Simulation summary

With LDA, we obtain for Xe (Im-3m) an energy with respect to the hexagonal close-packed structure of 12.13 meV atom⁻¹.

Calculations on In<sub>2</sub>O<sub>4</sub>Sr<sub>3</sub>Te<sub>2</sub> (No. 166) (under 1.5 GPa pressure) with HSE06+D3(BJ) (remark: doubtful: it relaxed to a cell whose proportions differ from the given one's by over 8%) yield a computed band gap of 0.00 eV.

Calculations on SrGeCl6 (Fm-3m) with rev-vdW-DF2 (remark: doubtful) yield a m<sub>h</sub>* (harmonic average over directions) of 2.211 m_e.

Calculations on AlNiSn (No. 216) (using the NiAlGe cell parameters) with MACE-MPA-0 (machine-learned potential) yield a bulk elastic modulus of 207 GPa.

With SevenNet-0 (machine-learned potential), we obtain for Bi3O (P63/mcm) an E<sub>f</sub> of -0.13 eV atom⁻¹.

Calculations on Fe5RhPt2 (P3m1) with r²SCAN yield an average volume per atom of 13.5 A^3/atom.

With r2SCAN+D3(BJ), we obtain for C<sub>6</sub>H<sub>6</sub>BIO<sub>2</sub> (No. 2) a computed smallest direct gap of 3.563 eV.

With HSE06+D3(BJ), we obtain for niobium(V) iodide (No. 2) (under 2 GPa pressure) an electron effective mass of 1.28 m_e.

With MACE-MPA-0 (machine-learned potential), we obtain for AuHgSc (No. 189) an average volume per atom of 20.6 A^3/atom.

Calculations on LaNi<sub>2</sub>S<sub>4</sub> (No. 88) with PBEsol yield an average volume per atom of 18.5 A^3/atom.

Calculations on KLaO<sub>6</sub>Sn<sub>2</sub> (No. 123) (+2.4% [100] uniaxial strain) with PBEsol+D3(BJ) yield a computed band gap of 1.29 eV.

With MEAM (force field), we obtain for CoFe<sub>2</sub> (No. 164) (biaxial ε<sub>∥</sub> = -2.4%, (0001) plane) an energy relative to the unstrained structure of 18.85 meV atom⁻¹ and a mean in-plane stress (negative in compression) of -11.27 GPa.

With MS0, we obtain for AuMg<sub>4</sub>PtRh<sub>2</sub> (No. 166) ((0001) in-plane biaxial strain of +1%, no out-of-plane cell relaxation) an electronic density of states near the Fermi level (within about 0.2 eV) of 0.150 states/eV per atom.

Calculations on Fe<sub>3</sub>NiTa<sub>2</sub> (No. 166) (parallel (FM) spin order) with PBEsol yield a net spin moment of 0.49 μ_B/atom.

Calculations on Fe<sub>8</sub>V (No. 139) with PBEsol (remark: doubtful) yield an average volume per atom of 11.0 A^3/atom.

Calculations on lithium aluminium oxide (No. 122) with DSH yield a computed band gap of 9.09 eV.

Calculations on Hf2Ta3Si4 (P21/c) with GAM (remark: doubtful: it includes the strain energy of another functional's geometry) yield an E<sub>f</sub> of -1.09 eV atom⁻¹.

Calculations on BiGaO<sub>3</sub> (No. 167) with SevenNet-l3i5 (machine-learned potential) yield an E<sub>f</sub> of -1.45 eV atom⁻¹.

With r²SCAN, we obtain for HfIn<sub>4</sub>Ir<sub>5</sub> (No. 123) an average volume per atom of 17.0 A^3/atom.

With PET-OMat-S (machine-learned potential), we obtain for TiReAs2 (Pmc21) an average volume per atom of 16.4 A^3/atom.

With SCAN0, we obtain for LuN<sub>2</sub>Y (No. 164) ((0001) in-plane biaxial strain of +2.4%, no out-of-plane cell relaxation) a computed smallest direct gap of 2.641 eV.

Calculations on MnFe6Al5 (Cmmm) (-1% biaxial strain in the (001) plane) with PBEsol+DMFT yield a computed band gap of 0.00 eV.

With r²SCAN, we obtain for AgLi<sub>5</sub>Se<sub>4</sub> (No. 12) a spectral reflectance at 589 nm of 21.01 %, a real part of the complex refractive index at 589 nm of 1.385, a k at 589 nm of 1.151, a real part of the complex refractive index at 193 nm of 2.230 and a k at 193 nm of 1.091.

Calculations on Mn2CoGe (P4/mmm) with rVV10 yield a K<sub>MCA</sub> (> 0 for an easy axis) of 0.949 MJ/m³, an orbital contribution to the magnetic moment of the most magnetic element of 0.022 μ_B, a Poisson's ratio (Hill) of 0.280, a longitudinal wave velocity of the polycrystalline aggregate of 6.092 km s⁻¹, a polycrystalline transverse sound velocity of 3.366 km s⁻¹ and a Debye characteristic temperature from elastic data of 484.6 K.